Calculated properties

crystal & space group & case & theory & remark & result & experiment \\
\hline
ordered Sn$_{0.5}$Ge$_{0.5}$O$_{2}$ & P2/c, no. 13 & -1% biaxial strain in the (001) plane & WC & doubtful & hole mass (harmonic mean over directions) 0.797 m_e & - \\
rhombohedral BiFeO$_{3}$ & R3c, no. 161 & +2.25% biaxial strain in the (0001) plane, other dimensions held & TPSS & - & hole mass (harmonic mean over directions) 3.334 m_e; largest spin moment on one atom 3.777 μB & unstrained BiFeO3 (perovskite, R3c): ordered moment = 3.7 μB (for Fe, neutron diffraction) \\
LiGaSn$_{2}$As$_{4}$ & I$\bar{4}$, no. 82 & at 3 GPa & PBE & - & hole mass (harmonic mean over directions) 0.119 m_e & - \\
W$_{2}$MoO$_{9}$ & Cmmm, no. 65 & -0.75% uniaxial strain along [001] & PBEsol & doubtful: the gap is so narrow that the bands may be inverted & hole mass (harmonic mean over directions) 1.839 m_e & - \\
Sn$_{3}$SSe$_{5}$ & - & two-dimensional structure & PBE & - & hole mass (harmonic mean over directions) 0.409 m_e & - \\
ordered Sn$_{0.5}$Ge$_{0.5}$Te & - & two-dimensional structure, +4% biaxial strain in its plane & GLLB-SC & - & hole mass (harmonic mean over directions) 0.220 m_e & - \\
TiGeSi$_{2}$O$_{8}$ & Imm2, no. 44 & - & PBEsol & - & hole mass (harmonic mean over directions) 1.436 m_e & - \\
M'-type YTaO$_{4}$ & - & -1% biaxial strain in the (010) plane & PBE & - & hole mass (harmonic mean over directions) 2.085 m_e; energy relative to the unstrained cell 2.629 meV/atom; mean in-plane stress, positive in tension -3.392 GPa & - \\
Y$_{3}$C$_{2}$I & P$\bar{3}$m1, no. 164 & - & PW91 & - & hole mass (harmonic mean over directions) 0.364 m_e & - \\
ordered Cd$_{0.5}$Zn$_{0.5}$S & P3m1, no. 156 & - & PBE & - & hole mass (harmonic mean over directions) 0.492 m_e & - \\
La$_{3}$ScO$_{6}$ & Cm, no. 8 & on the lattice of La3YO6 & PBE & doubtful & hole mass (harmonic mean over directions) 3.193 m_e & - \\
Pb2SbNbO6 & Amm2 & +0.8% biaxial strain in the (001) plane & PBE & - & hole mass (harmonic mean over directions) 0.919 m_e & - \\
ZnGeN2 & P21/c & -1% uniaxial strain along [100] & PBE & - & hole mass (harmonic mean over directions) 0.610 m_e; energy relative to the unstrained cell 0.728 meV/atom; uniaxial stress, positive in tension -1.776 GPa & - \\
ordered Cd$_{0.5}$Zn$_{0.5}$Ge$_{2}$O$_{5}$ & Amm2, no. 38 & -1.6% biaxial strain in the (001) plane & PBEsol & doubtful & hole mass (harmonic mean over directions) 1.266 m_e & - \\
Cd2Zn3S4Se & R3m & at 1.5 GPa & WC & - & hole mass (harmonic mean over directions) 0.329 m_e & - \\
LiYPCl & R3m, no. 160 & +0.75% biaxial strain in the (0001) plane & PBE+D3(BJ) & - & hole mass (harmonic mean over directions) 1.750 m_e; energy relative to the unstrained cell 0.623 meV/atom; mean in-plane stress, positive in tension 0.829 GPa & - \\